| Formula | Symmetry | System | Theory | Mean-field Néel temperature T_N from energy mapping [K] |
|---|---|---|---|---|
| LiFeO2 | Pna21 | transition: Néel | r2SCAN+U fit to orders, mean field | 1031 |